Simulation summary

An O atom (bonded to 2 In and 2 Ga at 1.88 to 2.63 Å) in amorphous InGaZnO₄ (defect-free quenched configuration #7) was studied in r2SCAN with semicore states (remark: such values missed their lab check; a learned potential made the glass), where its ¹⁷O C_Q equals -2.97 MHz.

Within HSE06 on r2SCAN geometries, an O atom (neighbours In at 2.18 Å (which has 5 O), In at 2.20 Å (6 O), In at 2.22 Å (5 O), In at 2.40 Å (6 O); 2.4 Å from the defect) at an O vacancy holding one H (charge +1; as H on metal; the missing O was bonded to 4 In; nearest metals In at 2.0 Å, In at 2.4 Å, In at 2.5 Å, In at 2.6 Å and In at 3.2 Å) in non-crystalline In-Ga oxide of metal composition In:Ga = 3:1 (remark: such values missed their lab check; a learned potential made the glass) is found to have a ¹⁷O C_Q of -1.63 MHz and a quadrupole asymmetry parameter η of 0.48.

An O atom (bonded to 1 In and 2 Ga; 3.93 Å from the defect) at interstitial H (charge -1; as a hydroxyl; nearest metals Zn at 2.4 Å, In at 2.7 Å, In at 2.8 Å, Ga at 2.8 Å and Ga at 3.0 Å) in amorphous In-Ga-Zn-O (In:Ga:Zn = 1:3:2) was studied in HSE06 on r2SCAN geometries (remark: such values missed their lab check; a learned potential made the glass; it may ionize in a larger cell; metals trap two of the electrons, and in HSE06 such forms are almost never as stable as charge +1), where its ¹⁷O C_Q equals 4.32 MHz.

Within r2SCAN with semicore states, an O atom (bonded to 3 In and 1 Ga at 1.83 to 2.58 Å) in amorphous In-Ga-Zn-O (In:Ga:Zn = 4:2:3) (defect-free quenched configuration #3) (remark: such values missed their lab check; a learned potential made the glass) is found to have a ¹⁷O C_Q of 3.19 MHz.

An O atom (bonded to 2 Ga and 1 Zn; 3.95 Å from the defect) at an O vacancy holding one H (charge +1; as H on metal; the missing O was bonded to 3 Ga; nearest metals Ga at 1.7 Å, Ga at 2.0 Å, Ga at 2.7 Å, Zn at 3.2 Å and Zn at 3.2 Å) in non-crystalline Ga-Zn oxide of metal composition Ga:Zn = 1:1 was studied in LAK on r2SCAN geometries (remark: such values missed their lab check; a learned potential made the glass; the sign means little, as η is near 1), where its ¹⁷O C_Q equals 4.54 MHz.

An O atom (bonded to 2 Ga and 1 Zn at 1.87 to 1.91 Å) in amorphous In-Ga-Zn-O (In:Ga:Zn = 1:1:2) (defect-free quenched configuration #6) was studied in r2SCAN with semicore states (remark: such values missed their lab check; a learned potential made the glass), where its ¹⁷O C_Q equals 6.83 MHz.

An O atom (of a hydroxyl; neighbours Ga at 1.89 Å (which has 4 O), In at 2.30 Å (6 O), In at 2.46 Å (5 O); H at 0.980 Å; 0.98 Å from the defect) at interstitial H (charge -1; as a hydroxyl; nearest metals Ga at 2.4 Å, In at 2.6 Å, In at 2.7 Å, Ga at 2.8 Å and Ga at 2.9 Å) in non-crystalline In-Ga oxide of metal composition In:Ga = 1:1 was studied in r²SCAN (remark: such values missed their lab check; a learned potential made the glass; the structure isn't a minimum in HSE06; metals trap two of the electrons, and in HSE06 such forms are almost never as stable as charge +1; includes a lasting rearrangement of the glass; the sign means little, as η is near 1), where its ¹⁷O C_Q equals -5.02 MHz and its quadrupole asymmetry parameter η equals 0.90.

An O atom (bonded to 1 In, 1 Ga and 1 Zn; 3.12 Å from the defect) at interstitial H (charge -1; as a hydroxyl; nearest metals In at 2.6 Å, In at 2.6 Å, Ga at 2.7 Å, Zn at 2.8 Å and In at 3.1 Å) in amorphous In-Ga-Zn-O (In:Ga:Zn = 3:1:2) was studied in LAK on r2SCAN geometries (remark: such values missed their lab check; a learned potential made the glass; it may ionize in a larger cell; metals trap two of the electrons, and in HSE06 such forms are almost never as stable as charge +1), where its ¹⁷O C_Q equals 4.27 MHz.